Simulation summary

formula & space group & case & functional & remark & result & experimental value \\
\hline
BeZnSe₂ & P4̄m2, No. 115 & neutral Be-on-Zn antisite defect (Be_Zn), relative to the pure elements, supercell of 32 atoms & HSE06 & doubtful: it includes the strain energy of another functional's geometry & formation energy -0.1 eV & - \\
Ge₃Si₆C & R3m, No. 160 & (112̄0) face, film thickness 3.7 Å & HSE06 & - & computed bandgap 1.0 eV & - \\
wadsleyite-type Zn₂SiO₄ & - & Co at the Si position (Co_Si), substituted fraction x = 1/4 & HSEsol & doubtful & computed maximum gap around the Fermi energy 1.615 eV & undoped Zn2SiO4 (willemite, R-3): band gap 5.4 eV \\
MgNi₂Al & Fm3̄m, No. 225 & (110) face, film thickness 10.3 Å & BLYP & - & work function φ 3.9 eV & - \\
HgHI & P1 & - & PBEsol+D3(BJ) & doubtful & hole effective mass (harmonic mean over directions) 3.728 mₑ & - \\
Ta4Rh & I4/m & (110) surface, 10.1 Å film & HSE12+SOC & - & computed bandgap 0.0 eV & - \\
ordered LiNbSe₁.₅S₀.₅ & P3m1, No. 156 & - & PBEsol & - & hole effective mass (harmonic mean over directions) 0.654 mₑ; G_H 53.34 GPa; VRH Young's modulus 129.7 GPa; stiffness matrix element C11 171.7 GPa; stiffness matrix element C12 44.25 GPa & - \\
WCr3Al2C2 & P3m1 & (11-20) surface, 4.3 Å film & r2SCAN & - & mean density of states in a window of roughly ±0.2 eV centred on E_F 0.429 states/eV per atom; spin polarization near the Fermi level 45.94 %; largest single-site spin moment (m_max) 2.762 Bohr magnetons & - \\
Cd5Se3Te2 & R3m & (010) surface, 4.4 Å film & HSE06 & - & electron affinity χ 3.4 eV & - \\
Ba2Zn2SiSn & P-6m2 & - & LDA & - & mean density of states in a window of roughly ±0.2 eV centred on E_F 0.283 states/eV per atom & - \\
In₅Al₂Sb₇ & Cm, No. 8 & Ga at the Al position (Ga_Al) (site 1 of 2), substituted fraction x = 1/6 & PBEsol & - & energy of substitution 0.0 eV & - \\
ordered Ge₁.₅Si₅.₅C & P1, No. 1 & B at the C position (B_C) (next to 4 Si), substituted fraction x = 1/4 & PBEsol & - & energy of substitution -1.0 eV & - \\